Simulation summary

At the MACE-MPA-0 (machine-learned potential) level, La2Mn2Rh3B4 (Fmmm) shows an incompressibility of 145 GPa.

At the PBEsol level, Hg2OS (I-42d) shows an incompressibility of 75 GPa.

According to SevenNet-0 (machine-learned potential), LaYTaNbO8 (C2) has an incompressibility of 124 GPa.

At the PBEsol level, CoPt3Al4 (R3) shows an incompressibility of 194 GPa.

At the PET-MAD-S 1.6 (machine-learned potential) level, Al2SSe2 (Cm) shows an incompressibility of 33 GPa.

According to PBEsol, ordered CaCuP0.5As0.5 (P-6m2) has an incompressibility of 76 GPa.

At the PET-MAD-S 1.6 (machine-learned potential) level, Zn2SnSeS3 (Cm) shows an incompressibility of 47 GPa.

At the MACE-MPA-0 (machine-learned potential) level, Sc7Co2Se2 (Imm2) shows an incompressibility of 81 GPa.